amorphous InGaZnO$_{4}$ with a surface OH concentration of 6.9 per nm², reaction O-H* + O-SiH2Cl* → (O)2SiH2* + HCl (later ligand exchange; following O-H* + SiH2Cl2 → O-SiH2Cl* + HCl; the grafted Si is bonded to one O of the surface), cell cross-section 1.16 nm² parallel to the surface / ωB97M-V//r2SCAN+rVV10 (remark: r2SCAN+rVV10 missed its lab check on barriers; may be largely strain; one patch of a glass that a learned potential made) / E$_{act}$ 0.68 eV / reverse activation energy from an intermediate 0.76 eV / overall reaction barrier, maximum energy rise from any state to a subsequent state, including product desorption 0.68 eV
an isolated pair of neutral B and As atoms, lowest electronic state found, relative to the separate atoms / scalar-relativistic CCSD(T) (remark: not checked against measurements) / pair potential V(r) at r = 0.1 Å 11470.3 eV / pair potential V(r) at r = 0.125 Å 7942.2 eV / pair potential V(r) at r = 0.15 Å 5734.2 eV / pair potential V(r) at r = 0.2 Å 3257.2 eV / pair potential V(r) at r = 0.25 Å 2032.4 eV / pair potential V(r) at r = 0.3 Å 1369.6 eV
polar orthorhombic (Pca21) HfO2 with La on 3.12% of the cation sites and Nb on 3.12% of the cation sites, stress-free, one quasi-random Hf30LaNbO64 cell, uniform polarization reversal with the polar and spacer layers swapping roles / DFT (r2SCAN) (remark: not checked against measurements; another path to the same state is lower) / polarization switching barrier 53.4 meV per formula unit
LuAlB4 (Cmmm), r2SCAN structure, axes c < a < b / HSE06 + Boltzmann transport with a constant mean free path (remark: not checked against measurements) / transverse orbital magnetoresistance Δρ/ρ at Bλ = 100 T nm (averaged over three axes) 3.7 % / transverse orbital magnetoresistance Δρ/ρ at Bλ = 1000 T nm (averaged over three axes) 65 % / orbital contribution to the longitudinal magnetoresistance at Bλ = 100 T nm, averaged over x, y and z 2.0 % / orbital contribution to the longitudinal magnetoresistance at Bλ = 1000 T nm, averaged over x, y and z 25 %
wurtzite AlN with 83.3% Ga on the cation sublattice, zero pressure, one Ga$_{40}$Al$_{8}$N$_{48}$ SQS / DFT (r2SCAN) (remark: the same calculation in r2SCAN+rVV10 missed its lab check) / ordinary component of the high-frequency dielectric tensor, E ⊥ c 5.14 / ε$_{zz}$^∞ (z ∥ c) 5.30
a 5-layer stack of WSe2 in AbA BcB CaC AcA BaB stacking, sites lettered from the bottom, anions in capitals / r2SCAN+rVV10 / lattice constant (fixed at the monolayer value) 3.303 Å
solid W(C8H10)(CO)3 (C8H10 has SMILES Cc1cccc(C)c1), molecular crystal, space group P21/m, 2 formula units per primitive cell, hypothetical packing copied from the Cr analogue / r2SCAN-D4//rev-vdW-DF2 (remark: the same calculation in rev-vdW-DF2 missed its lab check on differences between like compounds; melting and decomposition are ignored; this method overstates metal-organics' vapor pressures, on average over tenfold) / base-10 logarithm of the vapor pressure in Pa at 25 °C -2.2 / base-10 logarithm of the vapor pressure in Pa at 100 °C 1.4 / base-10 logarithm of the vapor pressure in Pa at 150 °C 3.1 / base-10 logarithm of the vapor pressure in Pa at 200 °C 4.4 / sublimation point at 1 Torr 392 K
CH$_{2}$OH(a) → CH$_{2}$(a) + OH(a) at the Si-terminated CoSi$_{2}$(111) surface / harmonic transition-state theory on rev-vdW-DF2 (remark: this method missed its lab check on barriers) / log₁₀ of the forward rate constant k$_{f}$ (s⁻¹) at 200 °C 9.2 / log₁₀ of the forward rate constant k$_{f}$ (s⁻¹) at 300 °C 9.8 / log₁₀ of the forward rate constant k$_{f}$ (s⁻¹) at 400 °C 10.1 / log10 of the reverse rate coefficient in s⁻¹ per surface site at 300 °C, for unit coverages of the reacting species -0.3
bare TiN(100), inhibitor layer of diethyl disulfide (bound by Et2S2 → 2 C2H5S*), 1.78 nm² cell / optB88-vdW//r2SCAN+rVV10 (remark: r2SCAN+rVV10 missed its lab check on layers' densities and losses) / reaction energy per added molecule from 0 to 0.6 per nm² -2.76 eV / reaction energy per added molecule from 0.6 to 1.1 per nm² -2.76 eV / reaction energy per added molecule from 1.1 to 1.7 per nm² -2.84 eV / reaction energy per added molecule from 1.7 to 2.2 per nm² -2.69 eV
gas-phase reaction SiBr4 → SiBr3 + Br / ωB97M(2)//PBE0-D3(BJ) / BDE_298 370.0 kJ mol⁻¹
ilmenite modification of SrHfO$_{3}$, stress σ = 0 / DFT (LDA) (remark: not checked against measurements; the ilmenite-type cell's phonons weren't tested) / energy relative to perovskite 428.3 meV per formula unit
ZrAuGa intermetallic (P-6m2), r2SCAN lattice parameters and atomic positions / hybrid DFT (HSE06) / ρ₀λ product along a (constant mean free path approximation) 46.5 ×10⁻¹⁶ Ω m² / ρ₀λ product along c (constant mean free path approximation) 44.4 ×10⁻¹⁶ Ω m² / resistivity times electron mean free path (same λ for all states, from the directional mean of the conductivity) 45.8 ×10⁻¹⁶ Ω m²